## (101)-oriented α-cristobalite SiO<sub>2</sub> with a single-silanol surface concentration of 4.9 × 10¹⁴ cm⁻², O atom (in C9H24N3O3Zr; bonded to H and O) of the adsorbed product of the step O-Zr(NEtMe)3* + O3 → O-Zr(NEtMe)2(NMeCHMe-OOOH)* (earlier: Zr(NEtMe)4 binds at O-H and loses NEtMe as HNEtMe), surface coverage 0.61 nm⁻²
r²SCAN+rVV10 results
remark: the product may have lower forms
length of the O–H bond: 0.97 Å
interatomic distance between bonded O atoms: 1.43 Å
z − z(top heavy atom of the adsorbate-free surface): 2.9 Å

## bare Co(0001) surface, O atom (bonded to H and S) of intact adsorbed MeSO3H, surface coverage 1.19 nm⁻²
r²SCAN+rVV10 results
remark: at best metastable, as a reacted form is lower
length of the O–H bond: 1.00 Å
length of the O–S bond: 1.57 Å
z − z(top heavy atom of the adsorbate-free surface): 3.1 Å

## hydroxylated wz-ZnO(0001) (5.6 μ-OH nm⁻²), surface O atom (bonded to H and 2 Zn; donating an H bond to O; 0.2 Å above the adsorbate-free surface's top heavy atom) beside the adsorbed product of the step O-ZnEt* + H2O2 → O-Zn(OEt)* + H2O (earlier: ZnEt2 binds at O-H and loses Et as C2H6), surface coverage 0.92 nm⁻²
r²SCAN+rVV10 results
remark: the slab has an unscreened polarization field; the product may have lower forms
length of the O–H bond: 0.99 Å
length of the O–Zn bond: 2.01 Å
d(H···O) of the donated H-bond: 1.87 Å

## AlN(0001) with 0.75 ML OH and 0.25 ML H<sub>2</sub>O together capping every top Al atom, surface O atom (bonded to H and Al; accepting an H bond from O; level with the adsorbate-free surface's top heavy atom; one of 2 alike) beside reacted Hf(NMe2)4 (turned into C8H26HfN4 (with H2 from the slab, on O)), surface coverage 1.00 nm⁻²
r²SCAN+rVV10 results
remark: the slab has an unscreened polarization field; the surface is metastable, as it has a lower form; other products may be lower
length of the O–H bond: 0.97 Å
length of the O–Al bond: 1.76 Å
r(H···A) as hydrogen-bond acceptor from O–H: 1.99 Å

## Pt(111) with one fcc-bound O atom per four top-layer Pt atoms (2×2 periodicity), O atom (in OH; bonded to H, and to Pt of the surface) of reacted acetic acid (split into C2H3O (on O and Pt) and OH (on Pt)), surface coverage 0.94 nm⁻²
r²SCAN+rVV10 results
remark: other products may be lower
length of the O–H bond: 0.97 Å
distance from adsorbate O to the bonded surface Pt atom: 1.98 Å
z − z(top heavy atom of the adsorbate-free surface): 0.9 Å

## hydroxylated (-111) surface of monoclinic HfO<sub>2</sub> with 2.3 terminal and 2.3 bridging OH groups per nm², O atom (in H3OSi; bonded to H and Si, and to Hf of the surface) of the adsorbed product of the step O-SiH2(NHtBu)* + H2O → O-SiH2(OH)* + tBuNH2 (earlier: SiH2(NHtBu)2 binds at O-H and loses NHtBu as tBuNH2), surface coverage 0.76 nm⁻²
r²SCAN+rVV10 results
remark: the product may have lower forms
length of the O–H bond: 0.96 Å
length of the O–Si bond: 1.76 Å
distance from adsorbate O to the bonded surface Hf atom: 2.24 Å
z − z(top heavy atom of the adsorbate-free surface): 0.4 Å

## La<sub>2</sub>O<sub>3</sub>(0001) (hexagonal, hydroxylated, 10.0 OH/nm²), surface O atom (bonded to H and 2 La; donating an H bond to O; 0.1 Å above the adsorbate-free surface's top heavy atom) beside the adsorbed product of the step O-Zr(NEtMe)3* + H2O → O-Zr(NEtMe)2(OH)* + HNEtMe (earlier: Zr(NEtMe)4 binds at O-H and loses NEtMe as HNEtMe), surface coverage 0.83 nm⁻²
r²SCAN+rVV10 results
remark: one of several forms of this termination; the surface is metastable, as it has a lower form; the product may have lower forms
length of the O–H bond: 0.97 Å
shortest O-La bond distance: 2.45 Å
longest O-La bond distance: 2.50 Å
d(H···O) of the donated H-bond: 1.92 Å

## hydroxylated α-Al<sub>2</sub>O<sub>3</sub>(0001) (15.3 bridging OH/nm²), surface O atom (bonded to H and 2 Al, and to Al of the adsorbate; donating 2 H bonds to O; level with the adsorbate-free surface's top heavy atom; one of 2 alike) beside the adsorbed product of the step O-AlMe(OiPr)* + O3 → O-Al(OiPr)(OOOMe)* (earlier: AlMe2(OiPr) monomer binds at O-H and loses Me as CH4), surface coverage 0.73 nm⁻²
r²SCAN+rVV10 results
remark: the product may have lower forms
length of the O–H bond: 0.98 Å
shortest O-Al bond distance: 1.89 Å
longest O-Al bond distance: 1.98 Å
O–Al bond length to the adsorbate: 2.06 Å
closest H···O contact among donated hydrogen bonds: 2.02 Å

## a-InGaZnO<sub>4</sub> with OH coverage of 6.9 nm⁻², surface O atom (bonded to H and In, and to Al of the adsorbate; 0.7 Å above the adsorbate-free surface's top heavy atom) beside the adsorbed product of the step O-H* + O-AlCl2* → (O)2AlCl* + HCl (earlier: AlCl3 monomer binds at O-H and loses Cl as HCl), surface coverage 0.86 nm⁻²
r²SCAN+rVV10 results
remark: one small patch, and a learned potential made the glass; the surface is metastable, as it has a lower form; the product may have lower forms
length of the O–H bond: 0.96 Å
length of the O–In bond: 2.25 Å
O–Al bond length to the adsorbate: 1.76 Å

## Si<sub>3</sub>N<sub>4</sub> (amorphous, 4.3 NH<sub>2</sub> + 4.3 NH per nm²), O atom (in a molecule with no bond to the surface; bonded to H and C; donating an H bond to O) of intact adsorbed hexafluoroacetylacetone (enol), surface coverage 0.86 nm⁻²
r²SCAN+rVV10 results
remark: one small patch, and a learned potential made the glass; the surface is metastable, as it has a lower form; at best metastable, as a reacted form is lower
length of the O–H bond: 1.01 Å
length of the O–C bond: 1.31 Å
d(H···O) of the donated H-bond: 1.63 Å
z − z(top heavy atom of the adsorbate-free surface): 1.7 Å